Computed values

the Na-Hg-Pb-Bi compound Na2Hg3PbBi4 (P4/mmm) was studied in r2SCAN+rVV10, where its calculated density equals 9.84 g cm⁻³, its formation energy with respect to competing phases equals 67 meV/atom, its cohesion energy equals 1.88 eV atom⁻¹ and its density of states at the Fermi level equals 0.41 per eV per atom.

Within HSE, InAl(BO3)2 (R-3) is found to have a static dielectric constant κ of 9.

tungsten rhenium telluride (WReTe2) (Cm) was studied in r2SCAN+rVV10, where its current spin polarization P (majority minus minority) equals 0.0 %, its r.m.s. velocity on the Fermi surface equals 4.09 10⁵ m/s, its smallest principal plasma frequency equals 0.23 eV, its ρλ equals 71.0 10⁻¹⁶ Ω m², its ρλ figure of merit along the optimum axis equals 24.2 10⁻¹⁶ Ω m² and its highest plasma frequency ω_p in any direction equals 2.99 eV.

Within Boltzmann equation in r2SCAN, with Y's mass set to 27, YAlO3 (Pnma) (temperature: 300, grain: 20, mass of: Y, mass: 27.0) is found to have a directionally averaged κ_L at room temperature from the r2SCAN phonon BTE with one element's mass altered of 15.31 W/(m·K), a largest eigenvalue of κ_lat (r2SCAN, phonon BTE, T = 300 K, one element's mass altered) of 16.92 W/(m·K), a lowest directional κ_L at room temperature (r2SCAN, phonon BTE, mass of one element altered) of 13.49 W/(m·K), a ratio of maximum to minimum directional lattice thermal conductivity at room temperature from the Boltzmann transport equation with r2SCAN and an altered atomic mass for one element of 1.25, an isotopically pure average lattice thermal conductivity at room temperature (r2SCAN, BTE, one element's mass changed) of 15.34 W/(m·K) and a r²SCAN BTE mode-averaged phonon linewidth normalized by frequency at room temperature with mass substitution on one element of 1.0 %.

Within r²SCAN, RbZr3C2O2 (P3m1) is found to have a phonon-limited electrical resistivity at room temperature in the lowest-resistivity direction of 14.93 μΩ cm, a resistivity anisotropy ρ_max/ρ_min of 1400.77, a r2SCAN electron-phonon resistivity at 77 K in the Ziman approximation of 1.44 μΩ cm, a r2SCAN relative temperature coefficient of the electron-phonon resistivity, d(ln ρ)/dT, at room temperature of 0.48 % per K, a Drude relaxation time at room temperature (r2SCAN) of 15.9 fs and a ħω_p (r²SCAN) of 3.71 eV.

LiAlP2Se6 (P312) was studied in r²SCAN, where its electron density-of-states effective mass equals 1.61 m_e, its lightest principal electron mass equals 0.57 m_e, its electron effective mass in the heaviest direction equals 2.20 m_e, its CB to CB+1 separation ΔE at the CBM k-point equals 0.09 eV, its valence-band DOS effective mass equals 2.74 m_e and its lowest hole effective mass in any crystal direction equals 1.06 m_e.

AgNbMoO6 (P21) was studied in r²SCAN, where its volume equals 13 Å³ per atom.

CaIrH6 (R3m) was studied in r²SCAN, where its ΔE_f equals -0.2 eV atom⁻¹.

Within r²SCAN, the Nb-Ga compound Nb5Ga4 (P63/mcm) is found to have a ΔE_f of -0.4 eV atom⁻¹.

Within r2SCAN+rVV10, 2M-tungsten disulfide is found to have a calculated density of 7.49 g cm⁻³, a formation energy with respect to competing phases of 176 meV/atom, a cohesion energy of 5.59 eV atom⁻¹ and a density of states at the Fermi level of 0.32 per eV per atom. In experiments on WS2 (P63/mmc), the cohesive energy is 5.71 eV per atom (heats of formation). In experiments on WS2 (hexagonal, P63/mmc), the density is 7.6 g/cm³ (298 K).

the K-Au-Bi compound K2AuBi (Cmcm) (temperature: 600, doping: 19) was studied in r²SCAN, where its transport effective mass at an electron density of 10¹⁹ cm⁻³ and 600 K equals 0.40 m_e, its n-type complexity factor N_v*K* at 600 K and n = 10¹⁹ cm⁻³ equals 1.6, its best-axis power factor S²σ at optimal electron doping at 600 K for a relaxation time of 10 fs equals 66.9 μW/(cm K²), its hole inertial (conductivity) effective mass at 600 K for p = 10¹⁹ cm⁻³ equals 1.76 m_e, its hole Fermi-surface complexity factor (carrier density 10¹⁹ cm⁻³, T = 600 K) equals 2.6 and its maximum p-type power factor along the best axis at 600 K (τ = 10 fs) equals 68.3 μW/(cm K²).

TiGePo (P4/nmm) was studied in r²SCAN, where its electrical resistivity of a square nanowire 8 nm wide at room temperature (r2SCAN) equals 31.4 μΩ cm.